Computed values

Calculations on substitutional carbon on the nitrogen site (CN) (site 3 of 4) in Sc7AlN8 in P2/m, No. 10 (1 in 16) with MACE-MPA-0 (machine-learned potential) yield a substitution energy of 3.41 eV.
Calculations on YSc3In2N6 in P3m1, No. 156 with DD-r²SCANH+SOC yield a calculated widest gap near the Fermi level of 1.603 eV and a calculated gap between filled and empty levels of 1.603 eV.
Calculations on Ir4CuAl5(110) surface in P4/mmm, No. 123 (8.4 Å film) with vdW-DF-C09 yield a calculated band gap of 0.00 eV.
With r²SCAN+SOC, we obtain for a neutral antimony-on-palladium antisite (SbPd) in ZrPd2Sb in P6_3/mmc, No. 194 (32-atom cell) a density of states within about 0.4 eV of the Fermi level of 0.415 states/eV per atom.
Calculations on a neutral Ag vacancy in CsRbAgSb in P21/m (32-atom cell, from the pure elements) with DFT (r2SCAN) (remark: doubtful: it includes the strain energy of another functional's geometry) yield a formation energy of 1.06 eV.
With HSEsol, we obtain for Cu substituting for Al in B2 PdAl in Pm-3m (1 in 16) a density of states within about 0.4 eV of the Fermi level of 0.264 states/eV per atom.
Calculations on a neutral rhodium-on-sodium antisite (RhNa) in NaRhSe2 in R-3m, No. 166 (28-atom cell, from the pure elements) with DFT (r2SCAN) yield a formation energy of 3.29 eV.
Calculations on TaNb5Mo6 in Immm, No. 71 with DFT (r2SCAN) yield a calculated band gap of 0.00 eV.
With DFT (PBEsol), we obtain for PuGe3(111) surface in Pm-3m, No. 221 (4.8 Å film) (remark: not the ground state) a spin polarisation near the Fermi level of 75.40 % and a largest spin moment on one atom of 4.981 μB.
Calculations on substitutional oxygen on the nitrogen site (ON) (site 6 of 7) in HfTi3Cr3N7 in I4mm, No. 107 (14.3% O) with r²SCAN+rVV10 (remark: not the ground state) yield a density of states within about 0.4 eV of the Fermi level of 0.372 states/eV per atom, a spin polarisation near the Fermi level of 15.35 %, a net spin moment of the cell of 8.688 μB and a largest spin moment on one atom of 2.952 μB.
Calculations on HfTa5Mo6 in Immm, No. 71 with DFT (PBEsol) yield a lowest optical phonon at the zone centre (negative if imaginary) of 112.1 cm⁻¹.
With hybrid DFT (HSE06), we obtain for a (110) thin film of LaCu2SnSb (about 9 Å thick ({100} on the underlying tetragonal axes), with Zn for the outermost Cu) a calculated band gap of 0.00 eV.
With DFT (r2SCAN), we obtain for a (10-10) film of CaHgSn (about 8 Å thick) a work function of 4.15 eV.
With HSE12, we obtain for the (001) surface of RbSnCl2I in P21/m (8.2 Å film) (remark: doubtful: it includes the strain energy of another functional's geometry) a surface energy of 0.03 J/m².
With DFT (r2SCAN), we obtain for LiHg2InS4 in Pmn2_1, No. 31 a formation energy of -0.69 eV per atom.
With hybrid DFT (HSE06), we obtain for the (10-10) surface of PdNi5 in P-3m1 (4.4 Å film) a calculated band gap of 0.00 eV.
Calculations on PdPtAuZn in I4/mmm, No. 139 with PET-OMat-S (machine-learned potential) yield a transverse speed of sound in a polycrystal of 1.649 km/s and an elastic Debye temperature of 222.0 K.
With hybrid DFT (HSE06), we obtain for HfCoAs in Pnma, No. 62 a density of states within about 0.4 eV of the Fermi level of 0.210 states/eV per atom.
With HISS, we obtain for La2Ni4InGa3 in P-4m2 a density of states within about 0.4 eV of the Fermi level of 0.528 states/eV per atom.
Calculations on a sheet of Mo3S2Se3Te in Cm (1 layer) with SG4 yield a calculated band gap of 1.49 eV.
With DFT (r2SCAN), we obtain for a neutral Ge vacancy (next to 5 Ge and 5 Mo) in TaMo3Ge7Si in Pm (24-atom cell, from the pure elements) a formation energy of 3.31 eV.
Calculations on TiSn2TaSe6S2 in Pm, No. 6 with rev-vdW-DF2 yield a formation energy of -0.69 eV per atom.
With DFT (PBEsol), we obtain for a neutral Ti-on-Nb antisite (site 1 of 3) in Ti4Nb3 in P21/m (28-atom cell) a density of states within about 0.4 eV of the Fermi level of 1.586 states/eV per atom.
With OFR2, we obtain for La3Pt2Si4(110) surface in C2/m, No. 12 (7.8 Å film) a calculated band gap of 0.00 eV.
With DFT (PBEsol), we obtain for Ti2Ag3Al3 in Pmmm, No. 47 a volume of 16.0 Å³ per atom.
Calculations on a neutral vacancy on the chlorine sublattice (VCl) (site 2 of 3) in stannous chloride in C2/m, No. 12 (27-atom cell, Cl-rich) with SOGGA (remark: doubtful: it includes the strain energy of another functional's geometry) yield a formation energy of 2.80 eV.
With HSE06+D3(BJ), we obtain for TaSnS2Se2 in P-1 a density of states within about 0.4 eV of the Fermi level of 0.261 states/eV per atom.
With DFT (LDA), we obtain for CuBiTe3 in Cmc2_1, No. 36 (remark: doubtful: it includes the strain energy of another functional's geometry) a formation energy of -0.02 eV per atom.
With hybrid DFT (HSE06), we obtain for CoPd3PtNi4 in Fmm2, No. 42 a net magnetic moment of 0.82 μB per atom.
Calculations on substitutional phosphorus on the boron site (PB) in La2Pd6B in R-3m, No. 166 (1 in 4) with PET-OMat-S (machine-learned potential) yield a substitution energy of -1.12 eV.
With HISS, we obtain for the (001) surface of Pt3Sn2 in Pnma (8.8 Å film) (remark: doubtful) a density of states within about 0.2 eV of the Fermi level of 0.407 states/eV per atom.
Calculations on substitutional titanium on the aluminum site (TiAl) in GaAlSb2 in I-42d, No. 122 (1 in 10) with hybrid DFT (HSE06) (remark: doubtful: it includes the strain energy of another functional's geometry) yield a substitution energy of 0.87 eV.